Simulation summary

Co1 Ir1 Mo1 W1 [#47], +1.2% biaxial strain in the (001) plane; r2SCAN (remark: without LO-TO splitting); ω$_{max}$(Γ): 216 1/cm
Pd6 Sb1 Ta1 [#123]; HSE06 (remark: doubtful: it includes the strain energy of another functional's geometry); ΔE$_f$: -0.6 eV/atom
Cs1 H2 I1 [#59], +1.6% biaxial strain in the (001) plane; PBEsol; atomic volume: 30 Å³/atom
Dy1 Lu1 O4 [#8]; PBEsol; ΔE$_f$: -3.0 eV/atom
As1 B6 P2 Sb3 [#156]; PET-OMat-S (machine-learned potential); atomic volume: 15 Å³/atom
Br1 Cl2 Cu2 Hg1 I1 [#1], -0.8% biaxial strain in the (001) plane; r2SCAN; E$_{strained}$ − E$_{unstrained}$: 0.232 meV per atom; mean in-plane stress σ$_∥$ (positive = tensile): -0.170 GPa
Sb1 Te1 Zn2 [#38]; HSE06; calculated E$_{gap}$: 0.0 eV
Al1 O1 Sc3 [#221], on the lattice of Sc3GaO; r2SCAN; ⟨d$_{NN}$⟩: 2.348 angstrom; mean bond length between the Al site and its 12 nearest neighbours: 3.066 angstrom